Computed values

We ran r2SCAN on a Ga atom (bonded to 5 O; 2.96 Å from the defect) at interstitial H (charge -1; as a hydroxyl; nearest metals In at 2.5 Å, In at 2.5 Å, In at 2.6 Å, In at 2.8 Å and Ga at 3.0 Å) in amorphous In-Ga-O with In:Ga = 1:1 (remark: such values missed their lab check; a learned potential made the glass; metals trap two of the electrons, and in HSE06 such forms are almost never as stable as charge +1; includes a lasting rearrangement of the glass) and found that its ⁷¹Ga C_Q is -15.5 MHz and its asymmetry parameter η of the electric field gradient tensor is 0.58.